Within HSE06//r2SCAN+rVV10, tetragonal SrTiO₃(001) with a TiO₂ top layer, initially bare, after 0.8 HCl per nm² are adsorbed (surface area of 1.21 nm² per cell) is found to have an E_v of the slab's upper half relative to E_vac of -7.05 eV and an E_CBM − E_vac for the slab's top half of -3.94 eV.
reconstructed NH₂-bearing α-cristobalite SiO₂(101) with F in place of 3.7 NH₂ per nm² (surface area of 1.63 nm² per cell) was studied in HSE06//r2SCAN+rVV10 (remark: the surface is metastable, as it has a lower form), where its E_v of the slab's upper half relative to E_vac equals -8.00 eV and its E_CBM − E_vac for the slab's top half equals -1.49 eV.
Cl adsorbed on clean Si(111)-2×2 (adatom and rest-atom structure), 1.3 atoms/nm² (surface area of 1.53 nm² per cell) was studied in HSE06//r2SCAN+rVV10 (remark: r2SCAN+rVV10 missed its lab check on level shifts), where its E_v of the slab's upper half relative to E_vac equals -4.96 eV and its E_CBM − E_vac for the slab's top half equals -4.45 eV.
Within r2SCAN+rVV10, diamond(111), with one H on each top C atom, after replacing 9.1 H per nm² by F (surface area of 0.88 nm² per cell) (remark: this method missed its lab check on level shifts) is found to have an E_v of the slab's upper half relative to E_vac of -6.34 eV.
Within HSE06//r2SCAN+rVV10, bare m-ZrO₂(001) in a rearranged geometry after 1:2 exchange of oxygen for fluorine at 8.4 O sites/nm² (surface area of 1.07 nm² per cell) (remark: a rebuilt layer, which a real surface needn't reach) is found to have an E_v of the slab's upper half relative to E_vac of -10.49 eV and an E_CBM − E_vac for the slab's top half of -4.65 eV.
Within HSE06//r2SCAN+rVV10, monolayer-H-terminated 4H-SiC(000-1), one H per surface C atom, after adsorbing 1.0 HF per nm² (surface area of 0.98 nm² per cell) (remark: a rebuilt layer, which a real surface needn't reach; on the hexagonally stacked one of this polytype's two terraces; r2SCAN+rVV10 missed its lab check on level shifts) is found to have an E_v of the slab's upper half relative to E_vac of -5.01 eV and an E_CBM − E_vac for the slab's top half of -1.52 eV.
β-Si₃N₄(10-10) with 4.5 NH₂ per nm² and 4.5 NH per nm², after exchanging 4.5 NH₂ per nm² for Cl (surface area of 1.32 nm² per cell) was studied in HSE06//r2SCAN+rVV10, where its E_v of the slab's upper half relative to E_vac equals -6.85 eV and its E_CBM − E_vac for the slab's top half equals -1.27 eV.
the initially clean wurtzite ZnO(10-10) surface after adsorption of 4.5 H atoms per nm² (surface area of 1.34 nm² per cell) was studied in HSE06//r2SCAN+rVV10, where its E_v of the slab's upper half relative to E_vac equals -7.21 eV and its E_CBM − E_vac for the slab's top half equals -4.48 eV.